According to DFT (PBE), Rb2La2Sb2O (Imm2) has a volume of 33 Å³ per atom.